crystal; symmetry; functional; result
trigonal Ac3B2LiO8; #164; r2SCAN meta-GGA; "mean Bader basin volume (Li) 3.0 Å³; mean Bader basin volume (Ac) 19.8 Å³; mean Bader basin volume (B) 1.2 Å³; mean Bader basin volume (O) 12.8 Å³"
orthorhombic AuSn2; #61; r2SCAN meta-GGA; "mean Bader basin volume (Au) 25.2 Å³; mean Bader basin volume (Sn) 24.4 Å³"
MnGa2Br8; C2/m; r²SCAN+U+rVV10; "mean Bader basin volume (Mn) 12.4 Å³; mean Bader basin volume (Ga) 12.6 Å³; mean Bader basin volume (Br) 37.3 Å³"
orthorhombic CrMnO4V; #74; r²SCAN+U; "mean Bader basin volume (Mn) 11.8 Å³; mean Bader basin volume (Cr) 7.8 Å³; mean Bader basin volume (V) 7.9 Å³; mean Bader basin volume (O) 12.3 Å³"